Crystal & Symmetry & Theory & Result \\
\hline
PdTeSe & P21/m & DFT-r2SCAN & interband ε2 (3 eV) 7.9; interband ε2 (5 eV) 2.8 \\
intermetallic BaPdIn$_4$ & Pmma & DFT-r2SCAN & interband ε2 (3 eV) 10; interband ε2 (5 eV) 4.7 \\
intermetallic Mg$_3$Pd$_2$Al$_9$ & Immm & DFT-r2SCAN & interband ε2 (3 eV) 15; interband ε2 (5 eV) 4.2 \\
intermetallic SrLaMg$_2$Rh & P4/mmm & DFT-r2SCAN & interband ε2 (0.5 eV) 53; interband ε2 (0.75 eV) 24; interband ε2 (1 eV) 27; interband ε2 (1.25 eV) 13; interband ε2 (1.5 eV) 10; interband ε2 (2 eV) 9.6 \\
Ba2BiIrO6 & Fm-3m & DFT-r2SCAN & interband ε2 (3 eV) 6.6; interband ε2 (5 eV) 4.0 \\
intermetallic Ba$_2$CuAu$_6$Sn & C2/m & DFT-r2SCAN & interband ε2 (3 eV) 7.4; interband ε2 (5 eV) 4.7 \\
intermetallic RuGa & C2/m & DFT-r2SCAN & interband ε2 (3 eV) 13; interband ε2 (5 eV) 9.2 \\
CaAgAuSn & F-43m & DFT-r2SCAN & interband ε2 (3 eV) 8.1; interband ε2 (5 eV) 6.3 \\
intermetallic Sr$_2$Ag$_2$Al & Fdd2 & DFT-r2SCAN & interband ε2 (3 eV) 3.9; interband ε2 (5 eV) 3.6 \\
intermetallic Rh$_2$CoGa & P4/mmm & DFT-r2SCAN & interband ε2 (3 eV) 15; interband ε2 (5 eV) 5.9 \\
Rb$_2$LiNiCl$_6$ (rubidium lithium nickel chloride) & P-3m1 & r2SCAN+U+rVV10 & interband ε2 (3 eV) 0.88; interband ε2 (5 eV) 0.46 \\
Sc$_3$Ir$_3$Ge$_2$B & P-62m & DFT-r2SCAN & interband ε2 (3 eV) 13; interband ε2 (5 eV) 11 \\
RhCu6Zn & P-6m2 & DFT-r2SCAN & interband ε2 (0.5 eV) 103; interband ε2 (0.75 eV) 64; interband ε2 (1 eV) 54; interband ε2 (1.25 eV) 41; interband ε2 (1.5 eV) 30; interband ε2 (2 eV) 18 \\
Sr$_2$ZrTaO$_6$ (strontium zirconium tantalum oxide) & C2/m & DFT-r2SCAN & interband ε2 (3 eV) 0.20; interband ε2 (5 eV) 0.38 \\
BaSr5Au4 & C2/m & DFT-r2SCAN & interband ε2 (0.5 eV) 72; interband ε2 (0.75 eV) 52; interband ε2 (1 eV) 30; interband ε2 (1.25 eV) 18; interband ε2 (1.5 eV) 12; interband ε2 (2 eV) 6.0 \\
Ca4BiSbN & I4mm & r2SCAN+rVV10 & interband ε2 (0.5 eV) 17; interband ε2 (0.75 eV) 9.9; interband ε2 (1 eV) 13; interband ε2 (1.25 eV) 5.0; interband ε2 (1.5 eV) 3.1; interband ε2 (2 eV) 0.19 \\